First-principles data

## the reaction CH* → C* + H* on Si-terminated HfSi(210) (axes b < c < a)
optB88-vdW//rev-vdW-DF2 results
remark: not checked against measurements; the surface itself rearranges
reaction energy with each species adsorbed separately: 0.98 eV

## F-covered amorphous Al2O3 (7.2 F atoms/nm²), reaction Al(NMe2)* + F* + Ga(NMe2)3(g) → Al(NMe2)2* + GaF(NMe2)2(g) at a top Al atom (originally bonded to 2 O and 2 F), cell area 1.11 nm²
rev-vdW-DF2//r2SCAN+rVV10 results
remark: not checked against measurements; a state may be metastable; one patch of a glass that a learned potential made; the surface is metastable, as it has a lower form
energy change on ligand uptake: 0.37 eV